compound; space group; system; functional; remark; result; experimental value
Ba2HgS3 (barium mercury sulfide); Pnma; -; HSE; -; "theoretical minimum direct band gap 2.33 eV; theoretical E_g (with SOC) 2.30 eV"; -
Zn2SiO4-III; -; -; evGW0 from r²SCAN; -; minimum direct band gap (evGW0) 6.25 eV; Zn2SiO4 (willemite, R-3): band gap 5.4 eV
Y7RhV8O32; I-4; -; r²SCANh; the magnetic order is undecided; "maximum local magnetic moment 2.63 μ_B; magnetic polarization J 0.08 T"; -
Zr5Sb3S; P6_3/mcm; (10-12) surface plane; r²SCAN+rVV10; -; workfunction 3.62 eV; -